amorphous InGaZnO4 of low density (4.75 g/cm³), O atom (bonded to 2 Ga and 1 Zn at 1.87 to 2.03 Å), defect-free, quenched sample 5
functional: HSE06 on r²SCAN geometries
remark: such values missed their lab check; a learned potential made the glass; the sign means little, as η is near 1
C_Q (e²qQ/h) of ¹⁷O: -5.29 MHz

amorphous 2:1:1 indium-gallium-zinc oxide, O atom (bonded to 3 In; to 4 In without the defect; 2.38 Å from the defect) at an O vacancy holding two H (charge +2; as one H on metal and a hydroxyl; the missing O was bonded to 3 In; nearest metals In at 1.9 Å, In at 2.1 Å, In at 2.3 Å, In at 3.1 Å and Ga at 3.3 Å)
functional: LAK on r²SCAN geometries
remark: such values missed their lab check; a learned potential made the glass
C_Q (e²qQ/h) of ¹⁷O: 4.82 MHz

amorphous In-Zn mixed oxide with a molar In-to-Zn ratio of 1:2, O atom (bonded to 1 In and 2 Zn; 1.64 Å from the defect) at an O vacancy holding two H (charge +2; as one H on metal and a hydroxyl; the missing O was bonded to 2 In and 2 Zn; nearest metals Zn at 2.0 Å, In at 2.1 Å, In at 2.6 Å, Zn at 3.0 Å and Zn at 3.0 Å)
functional: DFT-r2SCAN
remark: such values missed their lab check; a learned potential made the glass; the sign means little, as η is near 1
C_Q (e²qQ/h) of ¹⁷O: 2.75 MHz
quadrupole asymmetry parameter η: 0.98

amorphous 1:1:2 indium-gallium-zinc oxide, O atom (bonded to 2 Ga and 2 Zn at 1.81 to 2.44 Å), pristine structure from quench run 2
functional: HSE06 on r²SCAN geometries
remark: such values missed their lab check; a learned potential made the glass
C_Q (e²qQ/h) of ¹⁷O: -3.01 MHz

amorphous In-Ga-Zn oxide (In:Ga:Zn = 1:1:4), O atom (bonded to 2 Ga and 2 Zn; to 2 Ga and 1 Zn without the defect; 3.07 Å from the defect) at an O vacancy holding one H (charge -1; as H on metal; the missing O was bonded to 1 In and 3 Zn; nearest metals Ga at 1.5 Å, In at 1.8 Å, Zn at 2.5 Å, Zn at 2.6 Å and Zn at 3.3 Å)
functional: DFT-r2SCAN
remark: such values missed their lab check; a learned potential made the glass; metals trap two of the electrons, and in HSE06 such forms are almost never as stable as charge +1
C_Q (e²qQ/h) of ¹⁷O: -2.97 MHz
quadrupole asymmetry parameter η: 0.34

amorphous In-Ga mixed oxide with a molar In-to-Ga ratio of 1:1, O atom (bonded to 3 In and 1 Ga at 1.94 to 2.44 Å), pristine structure from quench run 2
functional: LAK on r²SCAN geometries
remark: such values missed their lab check; a learned potential made the glass
C_Q (e²qQ/h) of ¹⁷O: 3.43 MHz

amorphous 2:1:3 indium-gallium-zinc oxide, O atom (bonded to 2 In and 2 Zn; 2.74 Å from the defect) at an O vacancy holding two H (charge 0; as two H on metals; the missing O was bonded to 1 In and 2 Zn; nearest metals Zn at 2.2 Å, In at 2.2 Å, Zn at 2.4 Å, In at 2.9 Å and Zn at 3.2 Å)
functional: LAK on r²SCAN geometries
remark: such values missed their lab check; a learned potential made the glass
C_Q (e²qQ/h) of ¹⁷O: 2.99 MHz

amorphous In-Ga mixed oxide with a molar In-to-Ga ratio of 1:5, O atom (bonded to 2 In and 1 Ga; 2.83 Å from the defect) at an O vacancy (charge 0; the missing O was bonded to 3 Ga; nearest metals Ga at 1.5 Å, Ga at 1.6 Å, Ga at 2.2 Å, Ga at 3.5 Å and Ga at 3.9 Å)
functional: DFT-r2SCAN
remark: such values missed their lab check; a learned potential made the glass
C_Q (e²qQ/h) of ¹⁷O: 5.69 MHz
quadrupole asymmetry parameter η: 0.45

amorphous In-Ga-Zn oxide (In:Ga:Zn = 4:1:1), O atom (bonded to 3 In and 1 Ga; 2.51 Å from the defect) at interstitial H (charge -1; as H on metal; nearest metals In at 1.8 Å, In at 2.1 Å, Zn at 2.2 Å, Zn at 2.8 Å and Ga at 3.0 Å)
functional: HSE06 on r²SCAN geometries
remark: such values missed their lab check; a learned potential made the glass; the structure isn't a minimum in HSE06; usually not the lowest form at this charge
C_Q (e²qQ/h) of ¹⁷O: 2.54 MHz

amorphous In-Zn mixed oxide with a molar In-to-Zn ratio of 1:3, O atom (bonded to 1 In and 3 Zn at 2.00 to 2.17 Å), pristine structure from quench run 2
functional: r²SCAN with semicore states
remark: such values missed their lab check; a learned potential made the glass
C_Q (e²qQ/h) of ¹⁷O: 2.98 MHz

amorphous 3:1:2 indium-gallium-zinc oxide, O atom (bonded to 2 In and 1 Zn; to 3 In and 1 Zn without the defect; 2.57 Å from the defect) at an O vacancy holding one H (charge -1; as H on metal; the missing O was bonded to 2 In and 1 Ga; nearest metals Ga at 1.8 Å, In at 2.2 Å, In at 2.4 Å, Ga at 3.4 Å and Zn at 3.5 Å)
functional: LAK on r²SCAN geometries
remark: such values missed their lab check; a learned potential made the glass; it may ionize in a larger cell; metals trap two of the electrons, and in HSE06 such forms are almost never as stable as charge +1
C_Q (e²qQ/h) of ¹⁷O: 4.25 MHz

amorphous 1:3:6 indium-gallium-zinc oxide, O atom (bonded to 2 Ga and 1 Zn at 1.78 to 2.16 Å), pristine structure from quench run 2
functional: HSE06 on r²SCAN geometries
remark: such values missed their lab check; a learned potential made the glass; the sign means little, as η is near 1
C_Q (e²qQ/h) of ¹⁷O: 4.80 MHz

amorphous In-Ga-Zn oxide (In:Ga:Zn = 2:1:2), O atom (bonded to 2 In and 1 Ga; 3.15 Å from the defect) at an O vacancy (charge +2; the missing O was bonded to 2 In, 1 Ga and 1 Zn; nearest metals Zn at 2.0 Å, Ga at 2.4 Å, In at 2.4 Å, In at 2.4 Å and Zn at 3.2 Å)
functional: DFT-r2SCAN
remark: such values missed their lab check; a learned potential made the glass; includes a lasting rearrangement of the glass
C_Q (e²qQ/h) of ¹⁷O: 5.32 MHz
quadrupole asymmetry parameter η: 0.56

amorphous In-Zn mixed oxide with a molar In-to-Zn ratio of 1:1, O atom (bonded to 1 In and 3 Zn; 3.02 Å from the defect) at interstitial H (charge -1; as H on metal; nearest metals Zn at 1.7 Å, Zn at 1.8 Å, In at 2.2 Å, Zn at 3.3 Å and Zn at 3.3 Å)
functional: LAK on r²SCAN geometries
remark: such values missed their lab check; a learned potential made the glass; usually not the lowest form at this charge; includes a lasting rearrangement of the glass
C_Q (e²qQ/h) of ¹⁷O: -1.71 MHz

amorphous In-Ga mixed oxide with a molar In-to-Ga ratio of 2:1, O atom (bonded to 3 In and 1 Ga; 2.47 Å from the defect) at an O vacancy holding one H (charge -1; as H on metal; the missing O was bonded to 2 In and 1 Ga; nearest metals In at 1.4 Å, In at 1.9 Å, Ga at 2.2 Å, In at 3.4 Å and In at 3.4 Å)
functional: DFT-r2SCAN
remark: such values missed their lab check; a learned potential made the glass; metals trap two of the electrons, and in HSE06 such forms are almost never as stable as charge +1; the sign means little, as η is near 1
C_Q (e²qQ/h) of ¹⁷O: 1.56 MHz
quadrupole asymmetry parameter η: 0.98

amorphous 1:2:1 indium-gallium-zinc oxide, O atom (bonded to 2 In, 1 Ga and 1 Zn; 3.07 Å from the defect) at an O vacancy (charge +2; the missing O was bonded to 1 Ga and 3 Zn; nearest metals Zn at 2.2 Å, Zn at 2.4 Å, Ga at 2.7 Å, Zn at 2.9 Å and In at 3.5 Å)
functional: DFT-r2SCAN
remark: such values missed their lab check; a learned potential made the glass
C_Q (e²qQ/h) of ¹⁷O: 1.59 MHz
quadrupole asymmetry parameter η: 0.67